We ran r²SCAN+rVV10 on orthorhombic Ba7SSe5 [Cmcm] and found that its nearest-neighbour Ba–Se distance is 3.18 Å and its nearest-neighbour Ba–S distance is 3.29 Å.
We ran r2SCAN on La2Mg3 [P4/mmm] and found that its volume is 30.0 A^3/atom.
When monoclinic HoRb3Sb2Te6 [C2/m] is calculated with r²SCAN+rVV10, the E_form is -0.95 eV/atom.
When orthorhombic Ag2Au3La2 [Cmcm] is calculated with r2SCAN, the maximum ρλ over the transport axes is 25.7 ×10⁻¹⁶ Ω m².